{"compound": "amorphous SiO2 film surface with an areal OH density of 4.1/nm²", "system": "reaction O-H* + Hf(NMe2)4 → O-Hf(NMe2)3* + HNMe2 (Hf(NMe2)4 = tetrakis(dimethylamido)hafnium) at a full inhibitor layer of benzotriazole (bound by benzotriazole + OH* → C6H4N3* + H2O; 2.1 per nm²), 1.45 nm² cell, gas at 10 Pa", "method": "transition-state theory on r2SCAN+rVV10", "remark": "not checked against measurements; one patch of a glass that a learned potential made; the slab has a lower form; with estimated vibrations", "Arrhenius activation energy at 250 °C, relative to the adsorbed state [eV]": 0.47, "log10 of the first-order pre-exponential factor for reaction of the adsorbed species in s⁻¹ at 250 °C": 10.5, "log10 of the rate constant from the adsorbed state in s⁻¹ at 250 °C": 6.0, "log10 of the rate constant of the reverse reaction in s⁻¹ at 250 °C": -3.5, "Arrhenius activation energy for desorption of the gaseous product at 250 °C [eV]": 0.57, "log10 of the pre-exponential factor for product desorption in s⁻¹ at 250 °C": 16.2}